Computed values

According to r²SCAN+rVV10, a free-standing (001) slab of polar orthorhombic (Pca21) Hf0.5Zr0.5O2 with 4 cation layers (polar axis along c, alternating Hf/Zr layers, substitution of 2 F for one O, 2 per face per 26 Å² cell, face polarity labels taken from the as-cut slab) (remark: not checked against measurements; the film left that phase as it relaxed, and what it became depends on the search) has an average Bader charge per cation in cation layer 1 from the P+ surface of 2.77 e, an average Bader charge per cation in cation layer 2 from the P+ surface of 2.66 e, an average Bader charge per cation in cation layer 3 from the P+ surface of 2.66 e and an average Bader charge per cation in cation layer 4 from the P+ surface of 2.77 e.